First-principles data

With LDA, we obtain for Pca2₁ ZrO₂ with an uncompensated oxygen-vacancy concentration of 3.12% of the O sublattice (Zr₃₂O₆₂ supercell in its lowest-energy orientation, clamped to the +2% biaxially strained (001) plane of the polar phase) (remark: not checked against measurements) an energy relative to the polar Pca21 film of -3.0 meV per formula unit. With r2SCAN, we obtain for Mg-doped monoclinic HfO₂ (P21/c) with Mg on 6.25% of cation sites and charge-compensating vacancies on 3.12% of O sites (-2% biaxial strain relative to the polar phase's (111) plane, lowest-energy orientation for this phase, one Hf₃₀Mg₂O₆₂ SQS cell) (remark: not checked against measurements; the monoclinic phase is strongly distorted) an energy relative to the polar Pca21 film of -17.2 meV per formula unit. Calculations on Y-doped monoclinic HfO₂ (P21/c) with Y on 6.25% of cation sites and charge-compensating vacancies on 1.56% of O sites (-2% biaxial strain relative to the polar phase's (001) plane, lowest-energy orientation for this phase, one Hf₃₀Y₂O₆₃ SQS cell) with LDA (remark: not checked against measurements) yield an energy relative to the polar Pca21 film of -25.3 meV per formula unit. Calculations on t-Hf₀.₅Zr₀.₅O₂:Gd (P42/nmc) with 12.5% Gd on the cation sublattice and 3.12% charge-compensating V_O on the O sublattice (-2% biaxial strain relative to the polar phase's (001) plane, lowest-energy orientation for this phase, one Hf₁₄Zr₁₄Gd₄O₆₂ SQS cell) with r2SCAN+rVV10 (remark: this method missed its lab check; the tetragonal cell is distorted, and is tetragonal only on average; nearer to cubic than to tetragonal) yield an energy relative to the polar Pca21 film of -35.1 meV per formula unit. With r2SCAN+rVV10, we obtain for polar orthorhombic (Pca21) Hf₀.₅Zr₀.₅O₂ with Be on 3.12% of the cation sites and compensating vacancies on 1.56% of the O sites (0% biaxial strain relative to the polar phase's (001) plane, lowest-energy orientation for this phase, one Zr₁₆Hf₁₅BeO₆₃ SQS cell) (remark: not checked against measurements) an energy relative to the polar Pca21 film of 0.0 meV per formula unit. Calculations on La:HfO₂ in the antipolar Pbca phase, 6.25 cation% La, with compensating V_O on 1.56% of O sites (-1% biaxial strain relative to the polar phase's (001) plane, lowest-energy orientation for this phase, one Hf₃₀La₂O₆₃ SQS cell) with HSE06 on r2SCAN+rVV10 geometries (remark: not checked against measurements) yield an energy relative to the polar Pca21 film of -13.4 meV per formula unit. Calculations on undoped tetragonal ZrO₂ (P42/nmc) with charge-uncompensated vacancies on 1.56% of O sites (Zr₃₂O₆₃ supercell in its lowest-energy orientation, clamped to the +2% biaxially strained (001) plane of the polar phase) with HSE06 on r2SCAN+rVV10 geometries (remark: the same calculation in r2SCAN+rVV10 missed its lab check; the tetragonal cell is distorted, and is tetragonal only on average) yield an energy relative to the polar Pca21 film of -47.5 meV per formula unit. With LDA, we obtain for antipolar orthorhombic (Pbca) Hf0.5Zr0.5O2 with N on 3.12% of the anion sites and compensating vacancies on 1.56% of the O sites (clamped to the polar phase's (111) plane at -2% biaxial strain, in its own lowest orientation, one quasi-random Hf16Zr16O61N2 cell) (remark: not checked against measurements) an energy relative to the polar Pca21 film of -13.5 meV per formula unit. With r2SCAN, we obtain for Er-doped monoclinic Hf₀.₅Zr₀.₅O₂ (P21/c) with Er on 6.25% of cation sites and charge-compensating vacancies on 1.56% of O sites (0% biaxial strain relative to the polar phase's (111) plane, lowest-energy orientation for this phase, one Hf₁₅Zr₁₅Er₂O₆₃ SQS cell) (remark: not checked against measurements; the monoclinic phase is strongly distorted) an energy relative to the polar Pca21 film of 26.7 meV per formula unit. Calculations on Sn-substituted HfO₂ with the tetragonal P42/nmc structure and an Sn cation fraction of 6.25% (-2% biaxial strain relative to the polar phase's (001) plane, lowest-energy orientation for this phase, one Hf₃₀Sn₂O₆₄ SQS cell) with r2SCAN (remark: the same calculation in r2SCAN+rVV10 missed its lab check; the tetragonal cell is distorted, and is tetragonal only on average) yield an energy relative to the polar Pca21 film of 58.9 meV per formula unit. Calculations on Pca2₁ Hf₀.₅Zr₀.₅O₂ with an uncompensated oxygen-vacancy concentration of 3.12% of the O sublattice (0% biaxial strain relative to the polar phase's (111) plane, lowest-energy orientation for this phase, one Hf₁₆Zr₁₆O₆₂ SQS cell) with HSE06 on r2SCAN+rVV10 geometries (remark: not checked against measurements) yield an energy relative to the polar Pca21 film of 0.0 meV per formula unit. With r2SCAN+rVV10, we obtain for polar orthorhombic (Pca21) Hf0.5Zr0.5O2 (clamped to the polar phase's (101) plane at -2% biaxial strain, in its own lowest orientation, one quasi-random Hf16Zr16O64 cell) (remark: not checked against measurements) an energy relative to the polar Pca21 film of 0.0 meV per formula unit. Calculations on Ga:ZrO₂ in the antipolar Pbca phase, 6.25 cation% Ga, with compensating V_O on 1.56% of O sites (0% biaxial strain relative to the polar phase's (001) plane, lowest-energy orientation for this phase, one Zr₃₀Ga₂O₆₃ SQS cell) with HSE06 on r2SCAN+rVV10 geometries (remark: not checked against measurements) yield an energy relative to the polar Pca21 film of 13.3 meV per formula unit. Calculations on In-doped monoclinic ZrO₂ (P21/c) with In on 6.25% of cation sites and charge-compensating vacancies on 1.56% of O sites (+2% biaxial strain relative to the polar phase's (001) plane, lowest-energy orientation for this phase, one Zr₃₀In₂O₆₃ SQS cell) with LDA (remark: not checked against measurements) yield an energy relative to the polar Pca21 film of -67.8 meV per formula unit. With r2SCAN+rVV10, we obtain for Ba-doped monoclinic HfO₂ (P21/c) with Ba on 6.25% of cation sites and charge-compensating vacancies on 3.12% of O sites (0% biaxial strain relative to the polar phase's (111) plane, lowest-energy orientation for this phase, one Hf₃₀Ba₂O₆₂ SQS cell) (remark: not checked against measurements; the monoclinic phase is strongly distorted) an energy relative to the polar Pca21 film of 25.2 meV per formula unit. Calculations on polar orthorhombic (Pca21) Hf₀.₅Zr₀.₅O₂ with Mg on 3.12% of the cation sites and compensating vacancies on 1.56% of the O sites (+3% biaxial strain relative to the polar phase's (001) plane, lowest-energy orientation for this phase, one Zr₁₆Hf₁₅MgO₆₃ SQS cell) with PBEsol (remark: not checked against measurements) yield an energy relative to the polar Pca21 film of -22.6 meV per formula unit. Calculations on tetragonal (P42/nmc) ZrO2 with La on 6.25% of the cation sites and compensating vacancies on 1.56% of the O sites (clamped to the polar phase's (001) plane at 0% biaxial strain, in its own lowest orientation, one quasi-random Zr30La2O63 cell) with PBEsol (remark: the same calculation in r2SCAN+rVV10 missed its lab check) yield an energy relative to the polar Pca21 film of 6.4 meV per formula unit. Calculations on Gd-doped monoclinic Hf₀.₅Zr₀.₅O₂ (P21/c) with Gd on 6.25% of cation sites and charge-compensating vacancies on 1.56% of O sites (+2% biaxial strain relative to the polar phase's (001) plane, lowest-energy orientation for this phase, one Hf₁₅Zr₁₅Gd₂O₆₃ SQS cell) with HSE06 on r2SCAN+rVV10 geometries (remark: not checked against measurements) yield an energy relative to the polar Pca21 film of -84.6 meV per formula unit. With HSE06 on r2SCAN+rVV10 geometries, we obtain for La,Ta co-doped antipolar orthorhombic Pbca Hf₀.₅Zr₀.₅O₂ with 6.25% La and 6.25% Ta on the cation sites (-2% biaxial strain relative to the polar phase's (001) plane, lowest-energy orientation for this phase, one Hf₁₄Zr₁₄La₂Ta₂O₆₄ SQS cell) (remark: not checked against measurements) an energy relative to the polar Pca21 film of -41.2 meV per formula unit. Calculations on tetragonal (P42/nmc) ZrO2 with Ce on 12.5% of the cation sites (clamped to the polar phase's (001) plane at 0% biaxial strain, in its own lowest orientation, one quasi-random Zr28Ce4O64 cell) with r2SCAN (remark: the same calculation in r2SCAN+rVV10 missed its lab check) yield an energy relative to the polar Pca21 film of 17.6 meV per formula unit. With PBEsol, we obtain for t-ZrO₂:Ba (P42/nmc) with 6.25% Ba on the cation sublattice and 3.12% charge-compensating V_O on the O sublattice (-2% biaxial strain relative to the polar phase's (001) plane, lowest-energy orientation for this phase, one Zr₃₀Ba₂O₆₂ SQS cell) (remark: the same calculation in r2SCAN+rVV10 missed its lab check; the tetragonal cell is distorted, and is tetragonal only on average) an energy relative to the polar Pca21 film of -8.0 meV per formula unit. With LDA, we obtain for Sr:HfO₂ in the antipolar Pbca phase, 6.25 cation% Sr, with compensating V_O on 3.12% of O sites (-2% biaxial strain relative to the polar phase's (001) plane, lowest-energy orientation for this phase, one Hf₃₀Sr₂O₆₂ SQS cell) (remark: not checked against measurements) an energy relative to the polar Pca21 film of -57.4 meV per formula unit. Calculations on ZrO₂ in the tetragonal P42/nmc phase (-3% biaxial strain relative to the polar phase's (101) plane, lowest-energy orientation for this phase) with r2SCAN+rVV10 (remark: this method missed its lab check) yield an energy relative to the polar Pca21 film of 19.8 meV per formula unit.